Crystal	Space group	Case	Theory	Remark	Result
MnCo4	I4/m	(110) surface, 11.6 Å film	r²SCAN+rVV10	-	near-Fermi-level density of states (DOS, window half-width ≈ 0.2 eV) 0.727 states/eV per atom; degree of spin polarisation around EF -58.73 %; highest spin magnetic moment among all atomic sites 3.539 Bohr magnetons
Nb3MoRu2	-	(010) film, about 13 Å thick ({110} on the underlying cubic axes), with Rh for the outermost Ru	BLYP	-	calculated bandgap energy 0.00 eV
Sr5Bi2O2	P4/mmm	Cl(O) defect, 1 in 8	r²SCAN+D3(BJ)	-	substitution energy 2.12 eV
In4HgTe3	P2/c	Bi(Te) defect (site 2 of 3), 1 in 12	r2SCAN	-	near-Fermi-level density of states (DOS, window half-width ≈ 0.4 eV) 0.353 states/eV per atom
Ta2Al	-	(101) film, about 10 Å thick, with B for the outermost Al	v2-sregTM	-	E_vac − EF 3.74 eV
MgIrZn	Imma	Au(Ir) defect, 12.5% Au	r²SCAN+D3(BJ)	-	near-Fermi-level density of states (DOS, window half-width ≈ 0.4 eV) 0.435 states/eV per atom
A15 Fe	Pm-3n	(001) surface, 5.0 Å film	PBEsol+DMFT	-	largest lasting magnetic moment of any d shell in the paramagnetic regime 2.835 Bohr magnetons; highest instantaneous on-site magnetic moment of the d electrons 2.938 Bohr magnetons
Au4Al	I4/m	(101) surface, 11.6 Å film	r²SCAN+SOC	-	near-Fermi-level density of states (DOS, window half-width ≈ 0.2 eV) 0.297 states/eV per atom
WV2IrO8	Imm2	-	PBEsol	-	near-Fermi-level density of states (DOS, window half-width ≈ 0.4 eV) 0.355 states/eV per atom; degree of spin polarisation around EF 55.96 %; highest spin magnetic moment among all atomic sites 0.970 Bohr magnetons
ZnIn3AsTe4	P1	Cu(Zn) defect, 1 in 4	SG4	doubtful: it includes the strain energy of another functional's geometry	substitution energy 1.01 eV
C40 TaGe2	P6422	-	r2SCAN	-	bulk modulus K 164 GPa
Mg4Au2Zn	R-3m	Al(Zn) defect, 1 in 7	PET-MAD-S 1.6 (machine-learned potential)	-	substitution energy 0.16 eV
BaCuSeF	P4/nmm	Cl(F) defect, 1 in 8	HSE06	doubtful: it includes the strain energy of another functional's geometry	substitution energy 3.04 eV
Ir₃Ca₅O₁₂	P6̄2m	bismuth atom occupying an iridium lattice site, 1-in-6 replacement	SOGGA	-	near-Fermi-level density of states (DOS, window half-width ≈ 0.4 eV) 0.495 states/eV per atom
CaAuAs	P63mc	(11-20) facet, 8.8 Å film	HSE06	-	ionization potential (IP) 4.47 eV
In7GaSe7S	Pm	-	r²SCAN+D3(BJ)	-	length of lattice vector a 6.877 Å; unit-cell parameter b 3.966 Å; cell parameter along the c axis 16.74 Å
Zr3Fe2Rh	-	(110) film, about 9 Å thick ({110} on the underlying cubic axes), with Co for the outermost Fe	HSE06	-	magnetization M 0.17 μB/atom
Sb2SSeTe	-	Sn(Sb) defect (site 4 of 6) in a sheet, 1 in 18	PBEsol	-	substitution energy -0.03 eV
Sr5MgIn4	-	(110) film, about 9 Å thick	r2SCAN	-	E_vac − EF 3.18 eV
V2Fe3Ge	P63/mmc	Va(Fe)^{×} defect, 36-atom cell	LDA	doubtful	near-Fermi-level density of states (DOS, window half-width ≈ 0.4 eV) 1.211 states/eV per atom; degree of spin polarisation around EF 4.71 %; cell spin magnetic moment 24.53 Bohr magnetons; highest spin magnetic moment among all atomic sites 1.801 Bohr magnetons
TaNbVW9	Imm2	-	PBEsol	-	ΔEf -0.08 eV per atom
Ir8Si3Ge	Pm	-	HSE06	-	ΔEf -0.52 eV per atom
CdBi2PbO6	R3	N(O) defect (site 1 of 2), 1 in 24	HSE06	doubtful: the cells may differ in a second way, such as a distortion that only some of them made, so their differences needn't come from the stated change	calculated largest energy gap near the Fermi level 1.978 eV; calculated energy separation between the highest filled and lowest empty states 1.978 eV
Zr3TiMoC5	Cm	neutral Ti-on-Zr antisite (site 3 of 3), 30-atom cell	PBEsol	doubtful: the cells may differ in a second way, such as a distortion that only some of them made, so their differences needn't come from the stated change	near-Fermi-level density of states (DOS, window half-width ≈ 0.4 eV) 0.241 states/eV per atom